At the r2SCAN+rVV10 level, monoclinic (P21/c) Hf0.5Zr0.5O2 with Gd on 6.25% of the cation sites and compensating vacancies on 1.56% of the O sites (clamped to the polar phase's (001) plane at +3% biaxial strain, in its own lowest orientation, one quasi-random Hf15Zr15Gd2O63 cell) shows an average QTAIM atomic charge of Gd of 2.20 e, an average QTAIM atomic charge of Hf of 2.72 e, an average QTAIM atomic charge of Zr of 2.68 e and an average QTAIM atomic charge of O of -1.35 e.